DFT results

[r2SCAN meta-GGA] monoclinic hafnium oxide, oxygen vacancy next to tungsten substituting for hafnium, O site in a shell of 3 Hf, mean radius 2.08 Å, charge states +3 and +2 with net moments of 1 μB and 2 μB respectively (remark: the spin is unsure; the pair isn't bound at some charges; such values missed their lab check): 0 K emission peak width (FWHM) for capture of a CBM electron by the +3 charge state = 0.50 eV
[HISS] monoclinic zirconia, zirconium self-interstitial, total magnetic moment 0 μB for q = +2 and 1 μB for q = +1 (remark: a lower electronic state was found; such values missed their lab check): 0 K emission peak width (FWHM) for capture of a CBM electron by the +2 charge state = 0.47 eV
[HISS] α-Al2O3 (R-3c), Ge on Al's site next to a vacancy of O, net spin 1 μB at charge 0 and 0 μB at charge -1 (remark: such values missed their lab check): 0 K emission peak width (FWHM) for capture of a CBM electron by the 0 charge state = 0.70 eV, free-to-bound emission linewidth at 0 K (hole capture in charge state -1) = 0.70 eV
[r2SCAN meta-GGA] c-boron nitride, hydrogen interstitial, net spin moment: 1 μB for charge 0, 0 μB for charge -1, metastable defect configuration for charge 0 (remark: such values missed their lab check): 0 K emission peak width (FWHM) for capture of a CBM electron by the 0 charge state = 0.54 eV, free-to-bound emission linewidth at 0 K (hole capture in charge state -1) = 0.78 eV